Calculated properties

La6SbBi5 (C2/m)
functional: DFT-r2SCAN
a: 8.134 Å
cell length b: 14.09 Å
c: 8.133 Å
density: 7.560 g/cm3
average nearest-neighbor distance: 3.307 Å
angle between the a and c axes of the conventional cell: 109.5 degrees

intermetallic Sc2PdGa2 (Amm2)
functional: DFT-r2SCAN
mean density of states in a window of roughly ±0.2 eV centred on EF: 0.578 states/eV per atom

C4H12Si (Pnma), at p = 6 GPa
functional: rVV10
cell volume per atom: 6.9 Å³/atom

SrTa2Sb2O11 (Cm)
functional: DFT-r2SCAN
formation energy from the elements: -2.37 eV per atom

Ru8Ni (I4/mmm)
functional: PET-OMat-S (machine-learned potential)
bulk modulus K: 277 GPa

VPt2SSe5 (P3m1), ↑↓↑↓ spin stacking of (0001) planes
functional: DFT-HSE06
calculated Eg: 0.00 eV

intermetallic V7Ir (Im-3m)
functional: BEEF-vdW
mean density of states in a window of roughly ±0.2 eV centred on EF: 1.252 states/eV per atom
G_Hill: 51.70 GPa
E_VRH: 143.4 GPa
C11: 323.7 GPa
C12: 154.3 GPa
C44: 36.74 GPa

MgGaAlSe2STe (P1)
functional: DFT-PBEsol
average electron effective mass: 0.22 m_e

intermetallic La2Pd2Au3 (C2/m), -0.75% (010) biaxial strain
functional: PET-OMAD-S (machine-learned potential)
cell volume per atom: 21.0 Å³/atom

tantalum niobium sulfide (TaNbS4) (P-3m1), under biaxial strain of +2% in the (0001) plane, other dimensions fixed
functional: DFT (LDA)
mean density of states in a window of roughly ±0.4 eV centred on EF: 0.719 states/eV per atom

KSrSb (P4/nmm)
functional: DFT-PBEsol
cell volume per atom: 42.8 Å³/atom

intermetallic Fe7Rh3PdNi3 (P4mm), fixed Fe7Co3PdNi3 cell
functional: DFT-PBEsol
net spin moment: 1.41 μB/atom

YTeCl, atomically thin sheet
functional: DFT-HSE06
remark: doubtful
EA: 3.91 eV

Cd3PbTe4 (Pm-3m)
functional: MACE-MPA-0 (machine-learned potential)
cell volume per atom: 30.6 Å³/atom

MgCdPbHgSe4 (I-4), at 1.5 GPa
functional: DFT-r2SCAN
cell volume per atom: 29.9 Å³/atom

half-Heusler YNiSb, +1.6% (001) biaxial strain
functional: DFT-HSE06
calculated Eg: 0.35 eV

WNb2S2Se2Te2 (P3m1)
functional: r2SCAN+rVV10
formation energy from the elements: -0.72 eV per atom

Ge2S3Te, atomically thin sheet, in-plane strain: -0.8%, biaxial
functional: r2SCAN+rVV10
work function φ: 5.30 eV

chalcopyrite copper aluminium disulphide, +4.5% shear deformation between [100] and [001]
functional: DFT-r2SCAN
remark: doubtful: the result may have an error that comes from the set-up or the analysis
average electron effective mass: 0.30 m_e
lab value: unstrained CuAlS2 (I-42d): electron mass = 0.12 m_e (single crystal, exciton reflectivity analysis)

C26H26S2 (P-1), at p = 2 GPa
functional: rVV10
remark: doubtful: the cell isn't fully relaxed
lowest ω_opt(Γ) (< 0 if imaginary): 69.19 cm-1

Ge3Si3N8 (C2), fixed Sn3Si3N8 cell
functional: DFT-HSE06
calculated lowest direct band-gap energy E_dir: 2.918 eV

intermetallic Nb6Ni7 (R-3m)
functional: PET-OMat-S (machine-learned potential)
cell volume per atom: 14.0 Å³/atom

intermetallic Pd3Ni2AgIn2 (R3m)
functional: SevenNet-0 (machine-learned potential)
cell volume per atom: 16.1 Å³/atom

InCuTiCl6 (P312), -1.5% biaxial strain in the (0001) plane
functional: PET-OMAD-S (machine-learned potential)
elastic strain energy: 1.364 meV per atom
avg. in-plane stress (+ = tension): -0.553 GPa

MnPtTe (R3m), -0.5% uniaxial strain along [1-100]
functional: DFT-HSE06
calculated Eg: 0.00 eV

Cd2LuSbO6 (C2/m)
functional: DFT-HSE06
calculated Eg: 3.18 eV

potassium ruthenium bismuth oxide (KRuBi2O6) (R3)
functional: DFT-PBEsol
formation energy from the elements: -1.23 eV per atom

intermetallic PdAgGa2 (P4/mmm)
functional: DFT-r2SCAN
remark: doubtful
average vF: 9.141 10⁵ m/s

intermetallic Y3AgCd2 (P-3m1)
functional: MACE-MPA-0 (machine-learned potential)
formation energy from the elements: -0.35 eV per atom

wurtzite-derived zinc silicon nitride, +5.4% shear deformation between [100] and [010]
functional: DFT-HSE06
E_onset (α = 10 μm⁻¹): 6.161 eV
589 nm reflectivity: 12.38 %
refractive index at 589 nm: 2.086
absorption index k at 589 nm: 0.000
refractive index at 193 nm: 2.729
absorption index k at 193 nm: 0.221
lab value: ZnSiN2 (Pna21): refractive index = 2.179 (film, at 676.4 nm, in the basal plane, TE min guided mode, assumed to be n_x)

carbon dioxide (CO2) (Pnma), at p = 2 GPa
functional: rev-vdW-DF2
average electron effective mass: 0.90 m_e

zirconium vanadium oxide (ZrVO4) (P2/c), ferromagnetic
functional: HLE17
calculated Eg: 0.57 eV